Task: estimate the optB88-vdW on rev-vdW-DF2 geometries result for an ordered monolayer of the alkyne C14H26 (R-C≡CH → RCC* + ½ H2, R = dodecyl) on bare (100)-oriented copper surface (remark: not checked against measurements; a small difference, which magnifies errors).
Answer: reaction energy ΔEr per molecule inserted into the monolayer (from 3.94 to 4.51 molecules/nm², negative if downhill) -1.8 eV and reaction energy ΔEr per molecule inserted into the monolayer (from 4.51 to 5.26 molecules/nm², negative if downhill) -2.4 eV

Task: estimate the r²SCAN+rVV10 result for the reaction H2O(g) → O(surface) + H2(g) on O/Ge(100), coverage 9.4 O nm⁻², adsorbed on the clean p(2×2) buckled-dimer reconstruction (1.28 nm² slab cell) (remark: this method missed its lab check on metals; a rebuilt layer, which a real surface needn't reach).
Answer: ΔEr averaged over coverage from 0 to this value -0.33 eV

Task: estimate the PBE0-D3(BJ) on r²SCAN+rVV10 geometries result for one HF molecule in hydrogenated amorphous SiCN with 39 atomic percent hydrogen (simulated as Si36N22C28H54) (remark: not checked against measurements; the glass is a bond-switching model; for the intact gas, which may also react with the glass).
Answer: solution energy at the most stable site (relative to the free gas, negative if bound, median of 5 cells) -0.70 eV

Task: estimate the r²SCAN+rVV10 result for initially bare Pt(111), after adsorbing 7.5 Br per nm² (0.80 nm² cell) (remark: a rebuilt layer, which a real surface needn't reach; from a provisional projection; r2SCAN+rVV10's magnetism here may be an artefact).
Answer: mean ICOHP of the intact Pt–Pt back bonds before modification, for surface Pt bonded to 1 Br of the added atoms -1.08 eV and ⟨ICOHP⟩ of intact Pt–Pt backbonds, after modification, surface Pt with 1 added Br -1.08 eV

Task: estimate the transition-state theory on HSE06-D3(BJ) on r²SCAN+rVV10 geometries result for one Cl atom on free-standing monolayer h-BN with a single B vacancy (remark: not checked against measurements; rough, by a factor of ten or more; no tunnelling).
Answer: log10 of the rate constant in s⁻¹ for crossing the barrier through the sheet from the landing site at 25 °C -27.4 and log10 of the rate constant in s⁻¹ for crossing the barrier through the sheet from the landing site at 400 °C -5.3

Task: estimate the r²SCAN+rVV10 result for polar orthorhombic (Pca21) Hf0.5Zr0.5O2 with Ca on 6.25% of the cation sites and compensating vacancies on 3.12% of the O sites (stress-free, one quasi-random Hf15Zr15Ca2O62 cell) (remark: not checked against measurements).
Answer: lattice parameter a 5.257 Å, unit-cell parameter b 5.045 Å and c-axis length 5.103 Å

Task: estimate the r²SCAN on r²SCAN+rVV10 geometries result for a C atom (in C12H33HfN4; bonded to 3 H and N; 1.6 Å above the adsorbate-free surface's top heavy atom; one of 2 alike) of reacted Hf(NEtMe)4 (turned into C12H33HfN4 (with H from the slab, on O)) on silanol-terminated α-quartz SiO2(0001) slab (geminal SiOH: 9.7 nm⁻²) (coverage = 0.70/nm2) (remark: other products may be lower).
Answer: C Bader charge (ground state) 0.36 e, Bader atomic charge q(C) in the core-hole final state, hole charge counted -0.77 e, adsorbate's uptake of Bader electrons in response to core ionisation (overstates the charge transfer) 0.07 and range of initial-state C 1s core-level shifts among like atoms (max − min) 0.27 eV

Q: What does B2GP-PLYP-D3(BJ)//ωB97X-D3(BJ) give for the gas-phase dissociative electron attachment e⁻ + BiBr → Bi⁻ + Br (remark: not checked against measurements)?
A: The reaction threshold energy from thermochemistry at 0 K is 1.61 eV.

Task: estimate the r2SCAN result for a Zn atom (with a share of the trapped electrons; neighbours O at 1.94, 2.00 and 2.04 Å; nearest metal Zn at 2.46 Å; 4.22 Å from the defect) at interstitial H (charge -1; as a hydroxyl; nearest metals Ga at 2.4 Å, Zn at 2.4 Å, Zn at 2.6 Å, Zn at 2.7 Å and Zn at 2.9 Å) in a-InGaZnO (In:Ga:Zn = 2:1:2) (remark: a learned potential made the glass; metals trap two of the electrons, and in HSE06 such forms are almost never as stable as charge +1; includes a lasting rearrangement of the glass).
Answer: s-electron gain inside the atomic sphere vs. the same atom with no defect 0.07

Task: estimate the optB88-vdW//rev-vdW-DF2 result for CH3NC(CH2)NCH2(a) → CH3NC(CH2)NCH(a) + H(a) on the Ru(10-11) facet (remark: the same calculation in rev-vdW-DF2 missed its lab check).
Answer: barrier height from the adsorbed reactant to the transition state 0.56 eV

Task: estimate the r²SCAN+rVV10 result for an O atom (bonded to C and Hf; accepting an H bond from N; one of 4 alike) of intact adsorbed Hf(OMe)4 on β-Si3N4(0001) surface with 6.0 NH2 and 6.0 NH groups per nm² (coverage = 0.67/nm2).
Answer: length of the O–C bond 1.41 Å, length of the O–Hf bond 2.00 Å, H-to-acceptor distance in the hydrogen bond received from nitrogen 2.00 Å and height z (z = 0 at the top heavy atom of the adsorbate-free surface) 1.7 Å

Q: What does ωB97M-V/C-PCM//B3LYP-D4 with no outer waters give for the aqueous-phase ligand exchange between [Zr(OH)4(H2O)2] and HF yielding [ZrF(OH)3(H2O)2] + H2O (remark: not checked against measurements, and ωB97M-V/SMD's mean absolute error on binding constants is 8.1 log units)?
A: The log10(Keq) at T = 25 °C is 11.3.

Task: estimate the HSE06 result for the H interstitial at Si3N4/polar GaN interfaces (5.4 Å into the GaN from interface 2, the N face, (000-1), of GaN against Si3N4, bonded to 1 Ga + 1 N at charge +1, bonded to 3 Ga at charge -1) (remark: one site in one model; a metastable level; the H stays a proton, with its electrons on the stack's own atoms; this method missed its lab check; includes rebonding).
Answer: defect transition level above the valence band of GaN for charge -1 → 0, without lattice relaxation after the transition 0.99 eV, relaxation energy after the vertical transition from charge -1 to 0 1.04 eV and configuration-coordinate difference ΔQ between the 0 and -1 charge states 5.8 amu^½ Å

Task: estimate the PBE0-D3(BJ)//ωB97X-D3(BJ) result for the gas-phase dissociative electron attachment e⁻ + SiF(NMe2)3 → Si(NMe2)3⁻ + F (remark: not checked against measurements).
Answer: reaction threshold energy from thermochemistry at 0 K 5.85 eV

Q: What does PBEsol ΔSCF on r²SCAN+rVV10 geometries give for a surface Zn atom (bonded to 3 O, and to N of the adsorbate; 1.5 Å below the adsorbate-free surface's top heavy atom) beside intact adsorbed Ti(NMe2)4 on bare amorphous InGaZnO4 (coverage 0.86 per nm²) (remark: its lab check passed, but had no case like this; one small patch, and a learned potential made the glass; its calibration, in a metal, may not carry over; at best metastable, as a reacted form is lower)?
A: The EB(Zn 2p3/2) (adsorbate-free surface E_vac = 0, calibrated to one experimental line) is 1026.92 eV.

Q: What does PBEsol + Boltzmann transport give for Pd5AgP (P4/mmm) (remark: the same calculation in r2SCAN missed its lab check)?
A: The phonon-limited electrical resistivity along a at 373 K is 10.9 μΩ cm, the electron-phonon resistivity at 373 K along [001] is 14.3 μΩ cm and the phonon-limited electrical resistivity at 373 K, averaged over directions is 11.8 μΩ cm.

Q: What does PBEsol give for an O vacancy in a stack of monoclinic HfO2(010) between TiN(001) electrodes with 7.5 more O per nm² (2.1 Å from the electrode's outer plane at interface 2, at a site bonded to 2 Hf + 1 Ti, 9.4×10¹³ per cm²) (remark: one site in one model; includes a wider rearrangement of the stack; not checked against measurements)?
A: The formation energy at the Fermi energy of the electrode, using the O2 molecule as the chemical potential reference is 2.42 eV, the gettering energy of this site's O into the electrode on an inner N site, the N moving towards the interface or into it (negative if exothermic) is 1.58 eV, the O scavenging energy, site to pre-existing electrode N vacancy (negative if favorable) is -2.36 eV and the energy change on moving this site's O atom to the closer interface (negative if energetically favorable) is 0.06 eV.

Task: estimate the B2GP-PLYP-D3(BJ)//ωB97X-D3(BJ) result for dissociative attachment of a free electron to an isolated SbCl molecule producing Sb and Cl⁻ (remark: not checked against measurements).
Answer: reaction threshold energy from thermochemistry at 0 K -0.43 eV

Task: estimate the HSE06 (relaxed in HSE06) result for interstitial Cl in amorphous In-Ga oxide (In:Ga = 1:1) (at a site where it rests at charge -1 as a chloride ion, with Cl bonded to Ga at 2.52 Å, In at 2.70 Å, In at 2.80 Å, Fermi level at the conduction band minimum, against ½Cl2) (remark: a learned potential made the glass; not checked against measurements; one site in one model).
Answer: charged-state formation energy (q = -1) 0.51 eV

Task: estimate the rev-vdW-DF2 result for Pt(CH2)(CH3)(cod) adsorbed on Si-terminated PtSi(011) (axes b < a < c) (cod: 1,5-cyclooctadiene).
Answer: net Bader charge of the adsorbate -2.04 e, ΔΦ upon adsorption (1 adsorbate per 1.58 nm²) -0.82 eV and ω_max of the adsorbate (harmonic) 3049 cm⁻¹

Task: estimate the r2SCAN result for an O atom (bonded to 1 In, 1 Ga and 1 Zn; 3.29 Å from the defect) at an O vacancy holding two H (charge +2; as one H on metal and a hydroxyl; the missing O was bonded to 1 In, 1 Ga and 2 Zn; nearest metals Ga at 1.7 Å, Zn at 2.1 Å, Zn at 2.3 Å, In at 2.8 Å and Ga at 3.5 Å) in a-InGaZnO (In:Ga:Zn = 1:3:2) (remark: such values missed their lab check; a learned potential made the glass).
Answer: NQCC C_Q for ¹⁷O 5.14 MHz and quadrupolar asymmetry parameter ηQ 0.51

Task: estimate the r²SCAN-D4//ωB97X-D3(BJ) result for the gas-phase ion-pair formation e⁻ + GaCl(NH3) → Ga(NH3)⁺ + Cl⁻ + e⁻ (remark: not checked against measurements).
Answer: reaction threshold energy from thermochemistry at 0 K 6.34 eV

Q: What does r²SCAN + Boltzmann transport with a constant mean free path give for TiNiGe (Pnma) (r2SCAN-relaxed structure, b < a < c) (remark: not checked against measurements)?
A: The orbital contribution to the transverse MR ratio (3-axis avg., B·λ = 100 T·nm) is 3.1 %, the orbital contribution to the transverse MR ratio (3-axis avg., B·λ = 1000 T·nm) is 120 %, the ordinary (orbital) longitudinal magnetoresistance averaged over three axes at a field–mean-free-path product of 100 T nm is 0.68 % and the ordinary (orbital) longitudinal magnetoresistance averaged over three axes at a field–mean-free-path product of 1000 T nm is 12 %.

Task: estimate the r²SCAN ΔSCF on r²SCAN+rVV10 geometries result for an In atom (bonded to 3 C, and to O of the surface) of intact adsorbed InMe3 on Mo(110)-(2×1) with 0.5 ML of O in threefold hollow sites (coverage = 0.89/nm2) (remark: its lab check passed, but had no case like this; its calibration, in a metal, may not carry over; at best metastable, as a reacted form is lower).
Answer: In 3d5/2 core-level binding energy relative to EF (calibrated against one experimental peak) 443.58 eV